Computed values

When the reaction N2H4* → 2 NH2* on Ru(10-15) precovered with 2.4 Me-amd per nm² (1.69 nm² cell, Me-amd: N,N'-dimethylacetamidinate) is calculated with rev-vdW-DF2 (remark: this method missed its lab check on clean surfaces' barriers), the transition-state energy relative to the adsorbed reactant is 0.35 eV and the reverse Ea relative to isolated adsorbed products is 2.38 eV. We ran r²SCAN+rVV10//rev-vdW-DF2 on Si2Cl6* → SiCl2SiCl3* + Cl* on Ni/Si-terminated NiSi(111) with 2.6 preadsorbed PF3 per nm² (1.16 nm² cell) (remark: the same calculation in rev-vdW-DF2 missed its lab check on clean surfaces' barriers; the saddle is mainly another motion than the bond's breaking) and found that its transition-state energy relative to the adsorbed reactant is 0.63 eV, its apparent activation barrier, referenced to the gas-phase reactant is 0.10 eV and its TS energy shift, covered minus clean surface, gas-referenced is 0.15 eV.